First-principles data

NbCoB in Pnma | r2SCAN | ΔEf: -0.52 eV atom⁻¹
Al1 Br6 Cs2 Na1 in Fm-3m | HSE06 | calculated minimum vertical gap between the valence and conduction bands: 3.80 eV | crystal density: 3.97 g/cm3 | E_compound − E_competing phases: 54 meV/atom
ThCN in C2/m | r2SCAN | shear elastic modulus: 37 GPa | E: 99 GPa
TaReTe in F-43m | r2SCAN | net spin moment: 0.00 μB per atom